First-principles data

formula & symmetry & case & method & average outward movement of the atoms coordinating the defect site [angstrom] & max. displacement of host atoms [angstrom] \\
\hline
In$_3$GaP$_3$As & R3m, rhombohedral & neutral Va$_{\mathrm{P}}$ center (next to 4 In), 32-atom simulation cell & PBEsol & -0.187 & 0.403 \\
CrMoN$_2$ & Pmm2, orthorhombic & neutral Va$_{\mathrm{Cr}}$ center, 32-atom simulation cell & PBEsol & 0.069 & 0.092 \\
Ga5Al3As8 & P3m1 & neutral Ga vacancy (site 3 of 5), 48-atom cell & PBE & -0.225 & 0.339 \\
MoSi$_3$C$_4$ & P3m1, trigonal & neutral Si$_{\mathrm{Mo}}$ center, 32-atom simulation cell & PBEsol & -0.145 & 0.176 \\
ordered W$_{0.5}$Mo$_{0.5}$Se$_2$ & Pmmn, orthorhombic & neutral Va$_{\mathrm{W}}$ center, 24-atom simulation cell & rev-vdW-DF2 & -0.053 & 0.066 \\
Re$_3$MoO$_{12}$ & P4/mmm, tetragonal & neutral Va$_{\mathrm{O}}$ center (site 1 of 4), 32-atom simulation cell & r2SCAN & 0.186 & 0.204 \\
Ti$_2$AlN & Cmcm, orthorhombic & neutral Va$_{\mathrm{Ti}}$ center, biaxially strained by -0.5% in the (10-10) plane (ordered-cell indices), supercell of 32 atoms & PBEsol & 0.064 & 0.078 \\
TaNbVN$_3$ & P3, trigonal & neutral vanadium on the tantalum site, 36-atom simulation cell & PBEsol & -0.043 & 0.047 \\
ordered RuGe$_{0.25}$Si$_{0.75}$ & R3, rhombohedral & neutral Ru$_{\mathrm{Ge}}$ center, 32-atom simulation cell & PBE & -0.033 & 0.238 \\
ordered Hf$_{0.2}$Ti$_{0.8}$N & I4/m, tetragonal & neutral Va$_{\mathrm{N}}$ center (next to 1 Hf and 5 Ti), 30-atom simulation cell & PBE & 0.083 & 0.117 \\
ordered Cd$_{0.25}$Mg$_{0.75}$O & Pm, monoclinic & neutral Va$_{\mathrm{O}}$ center (site 3 of 4), 32-atom simulation cell & PBEsol & -0.023 & 0.489 \\
Hg$_2$ZnS$_3$ & P3m1, trigonal & neutral Va$_{\mathrm{Hg}}$ center (site 1 of 2), 24-atom simulation cell & PBE & -0.144 & 0.180 \\
ordered In$_{1.5}$Al$_{0.5}$O$_3$ & R3, rhombohedral & neutral Va$_{\mathrm{In}}$ center (site 1 of 3), 40-atom simulation cell & PBE & 0.179 & 0.389 \\
CaCdSi$_2$O$_6$ & C2/c, monoclinic & neutral Cd$_{\mathrm{Ca}}$ center, 40-atom simulation cell & r2SCAN & -0.031 & 0.141 \\
CsGeBr$_2$I & Pm, monoclinic & neutral Va$_{\mathrm{I}}$ center, 30-atom simulation cell & PBEsol & -0.027 & 0.247 \\
Ba5Al5Pb & P-6m2 & neutral Ba vacancy (14-fold site), 33-atom cell & PBE & -0.124 & 0.626 \\
In2GaN3 & P3m1 & neutral In vacancy (site 3 of 4), 36-atom cell & PBE & 0.180 & 0.287 \\
CaMgTe2 & P3m1 & neutral Ca vacancy, under +1.2% of biaxial strain in the (0001) plane, 36-atom cell & PBEsol & -0.435 & 0.999 \\
Ti$_3$HfCN$_3$ & R3m, rhombohedral & neutral Va$_{\mathrm{Ti}}$ center (site 1 of 3), 32-atom supercell at +4.5% (0001) epitaxial strain & PBEsol & 0.100 & 0.116 \\
spinel magnesium gallate & Fd-3m, cubic & neutral Va$_{\mathrm{Mg}}$ center, 28-atom simulation cell & PBE & 0.131 & 0.139 \\
La2Al2I & P63/mmc & neutral I vacancy, 30-atom cell & r2SCAN & -0.057 & 0.061 \\
Al$_2$Ga$_2$PSb$_3$ & Amm2, orthorhombic & neutral Ga$_{\mathrm{Al}}$ center (next to 2 P and 2 Sb), 32-atom simulation cell & PBEsol & -0.002 & 0.016 \\
Cd$_4$Zn$_2$S$_5$Se & P1, triclinic & neutral Va$_{\mathrm{S}}$ center (site 3 of 5), 24-atom simulation cell & PBE & -0.224 & 0.778 \\
Hf$_2$CN & R-3m, rhombohedral & neutral Va$_{\mathrm{C}}$ center, 28-atom simulation cell & PBEsol & 0.084 & 0.086 \\
beta-tin Si & I41/amd & neutral Si vacancy, 32-atom cell & PBEsol & 0.042 & 0.112 \\
Li3FeCo2O6 & C2/m & neutral O vacancy (next to 1 Co, 2 Fe and 3 Li), 36-atom cell & PBEsol & 0.018 & 0.155 \\
W4MoN5 & P-6m2 & neutral W vacancy (site 1 of 2), 40-atom cell & PBE & 0.010 & 0.183 \\
HfWSn$_2$Si$_4$O$_{16}$ & P-4m2, tetragonal & neutral W$_{\mathrm{Si}}$ center (site 2 of 3), 24-atom simulation cell & PBEsol & 0.219 & 0.758 \\
ordered In$_{0.5}$Ga$_{0.5}$As & P3m1, trigonal & neutral Va$_{\mathrm{As}}$ center (next to 4 Ga), 32-atom simulation cell & PBEsol & -0.177 & 0.654 \\
Co$_3$NiSi$_8$ & Pm-3m, cubic & neutral Va$_{\mathrm{Co}}$ center, 24-atom simulation cell & r2SCAN & -0.020 & 0.022 \\
MgCd$_3$Zn$_4$O$_8$ & P3m1, trigonal & neutral Mg$_{\mathrm{Zn}}$ center (site 2 of 2), 32-atom simulation cell & PBEsol & -0.002 & 0.016 \\
ordered Sn$_{0.125}$Si$_{0.875}$C & Cm, monoclinic & neutral Va$_{\mathrm{C}}$ center (site 5 of 8), 32-atom simulation cell & r2SCAN & 0.080 & 0.103 \\